| Compound | Space group | Functional | Cell volume per atom [Å^3/atom] |
|---|---|---|---|
| K2CdSnCl6 | R3 | PBEsol | 28.7 |